Calculated properties

GaCuPdIr in F-43m, at 2.5 GPa | HSE | calculated VBM–CBM gap 0.00 eV
ordered GaP0.75Sb0.25 in I-42m, on the lattice of In4P3Sb | TASK | calculated VBM–CBM gap 0.45 eV
Au2NbCd in P4/mmm | r²SCAN | calculated VBM–CBM gap 0.00 eV
Mg2CdZnTe4 in P-4m2, +2% biaxial strain in the (110) plane | HSE | calculated VBM–CBM gap 2.25 eV